Simulation summary

orthorhombic La$_4$RuZn$_3$ (#25) was studied in DFT (PBEsol), where its lowest optical phonon at the zone centre (negative if imaginary) equals 19.82 cm⁻¹.